DFT results

Q: What does r2SCAN give for Si on Hf's site next to Si on Hf's site in HfO2 (Pca21) (charge 0, C1 symmetry, atom: the defect's Si with the shorter distance to its nearest O, with 5 O as neighbours)?
A: The ωE (stiffest axis, all other atoms clamped) is 560 cm⁻¹, the ν̃_E (intermediate-stiffness axis, all other atoms fixed) is 505 cm⁻¹ and the ν̃_E (softest axis, all other atoms fixed) is 396 cm⁻¹.

Task: estimate the transition-state theory on r2SCAN+rVV10 result for the reaction O-H* + Hf(NMe2)4 → O-Hf(NMe2)3* + HNMe2 (Hf(NMe2)4 = tetrakis(dimethylamido)hafnium) at a full inhibitor layer of aniline (bound by aniline + OH* → C6H6N* + H2O; 4.2 per nm²) on Cu2O(100) surface bearing 5.6 bridging OH groups per nm², representing the native oxide of copper (1.43 nm² supercell, gas pressure 10 Pa) (remark: not checked against measurements; from a constrained structure, not a true saddle; with estimated vibrations).
Answer: log10 of the pre-exponential factor for the reaction from the adsorbed state in s⁻¹ at 250 °C 9.9 and log10(k/s⁻¹) from the adsorbed state at 250 °C -31.9

Q: What does optB88-vdW//rev-vdW-DF2 give for Ru(CO)2 adsorbed on Ru(0001) precovered with 3.9 N per nm² (1.02 nm² cell) (remark: the same calculation in rev-vdW-DF2 missed its lab check on clean surfaces; the search may have missed a lower arrangement of the layer)?
A: The reaction energy to form it from solid ruthenium and gaseous CH4, H2O and H2 is 3.04 eV and the change in adsorbate binding energy from the clean surface (positive = weakened, negative = strengthened) is 0.34 eV.

Task: estimate the r2SCAN result for the (N_O–C_O) defect complex in α-Al2O3 (R-3c, #167) (in the q = -1 charge state) (remark: such values missed their lab check, which had only other elements).
Answer: defect-induced change in the 2p binding energy of one aluminum atom 1.6 Å from the center of the defect (initial-state model, relative to the perfect crystal) -1.61 eV, defect-induced change in the 2p binding energy of one aluminum atom 2.2 Å from the center of the defect (initial-state model, relative to the perfect crystal) -0.91 eV, initial-state Al 2p ΔBE referenced to the defect-free host (1 atom, distance to defect center 2.3 Å, algebraic minimum over 2 nonequivalent sites at that distance) -1.31 eV, initial-state chemical shift of the aluminum 2p binding energy, referenced to the perfect lattice, for the atom with the higher value of 2 distinct kinds lying 2.3 Å from the centre of the defect -0.81 eV, defect-induced change in the 2p binding energy of one aluminum atom 2.4 Å from the center of the defect (initial-state model, relative to the perfect crystal) -1.14 eV and defect-induced change in the 2p binding energy of one aluminum atom 2.6 Å from the center of the defect (initial-state model, relative to the perfect crystal) -0.96 eV

Task: estimate the rev-vdW-DF2 result for free-standing monolayer 2H-WTe2 (remark: such values missed their lab check).
Answer: E_VBM − E_vac -4.90 eV

Q: What does rev-vdW-DF2 give for CpH adsorbed on Ir(211) (remark: this method missed its lab check on binding energies)?
A: The harmonic Gibbs free energy of adsorption at 10 Pa and 200 °C is -1.91 eV, the harmonic Gibbs free energy of adsorption at 10 Pa and 300 °C is -1.63 eV and the harmonic Gibbs free energy of adsorption at 10 Pa and 400 °C is -1.34 eV.

Task: estimate the r2SCAN ΔSCF on r2SCAN+rVV10 geometries result for a C atom (in C8H8O2Ru; bonded to H, 2 C and Ru; one of 4 alike) of reacted tricarbonyl(1,3-cyclohexadiene)ruthenium (split into C8H8O2Ru (on W) and CO (on W)) on bare W(110) surface (0.88 nm⁻² coverage) (remark: not checked against measurements; other products may be lower).
Answer: core-level C 1s binding-energy shift (relative to C bonded to H, 2 C and Ru in gaseous Ru(chd)(CO)3, 1.43, 1.51 and 2.22 Å from its heavy neighbours, after adding the adsorbate-free surface's work function) -1.54 eV, initial-state part of the C 1s shift (relative to C bonded to H, 2 C and Ru in gaseous Ru(chd)(CO)3, 1.43, 1.51 and 2.22 Å from its heavy neighbours, after adding the adsorbate-free surface's work function) 0.77 eV and final-state (screening) part of the C 1s shift (relative to C bonded to H, 2 C and Ru in gaseous Ru(chd)(CO)3, 1.43, 1.51 and 2.22 Å from its heavy neighbours, after adding the adsorbate-free surface's work function) -2.31 eV

Q: What does B3LYP-D4/C-PCM with no outer waters give for [Fe(OH)4]⁻(aq) (tetrahedral, sextet)?
A: The d(O–H) of the most positively charged hydrogen is 0.969 Å, the E_ZPE is 127.0 kJ/mol, the harmonic symmetric stretching wavenumber νs(Fe–ligand) is 543 cm⁻¹ and the CN_Fe is 4.